Ta4Nb4Ru [R3], spin-orbit: if heavy / Eliashberg theory (on r2SCAN's linear response, with PBEsol's spin-orbit correction) / coherence length ξ of the defect-free superconductor 154.6 nm / relative spread of the superconducting gap over the Fermi surface (r2SCAN, with any SOC correction) 31 % / electron–phonon coupling constant times mean square phonon energy (r2SCAN, including any spin–orbit correction) 194 meV²